First-principles data

1. CuCrSnS4 [Imma], transition: Néel: r2SCAN fit to orders T_N^MF (total-energy mapping) 133 K, paramagnetic Curie temperature θp by total-energy mapping of magnetic orders -10 K, magnon bandwidth from energy mapping 38 meV, spin-wave velocity (total-energy mapping) 9.5 km/s